DFT results

Calculations on ScNiO3 (P4mm) (at 6 GPa) with r2SCAN yield a density of states within about 0.2 eV of the Fermi level of 0.260 states/eV per atom. Calculations on magnesium orthosilicate (Mg₂SiO₄) (P3̄m1) (+1% [0001] uniaxial strain) with PBEsol yield a lattice constant a of 5.933 Å, a lattice constant c of 4.838 Å, a density of 3.168 g/cm³, a mean distance to the nearest neighbour of 1.778 Å, a shortest distance from Si to its first shell of neighbours of 1.629 Å and a longest distance from Si to its first shell of neighbours of 1.665 Å. In experiments on unstrained Mg2SiO4 (olivine, Pnma), the density is 3.224 g/cm³. Calculations on RhCo3 (P21/m) (-4.5% biaxial strain in the (100) plane) with LDA yield a calculated band gap of 0.00 eV. With PBE, we obtain for Ho2FeGa8 (P4/mmm) a volume of 18.2 Å³ per atom.